Simulation summary

When H in an interstitial position (H(i)) in Cs3Tl2Cl9 (cesium enneachlorodithallate(III)) (P-3m1) is calculated with r2SCAN+rVV10, against HSE06's band edges, the interstitial hydrogen acceptor energy EA − EV is 1.86 eV.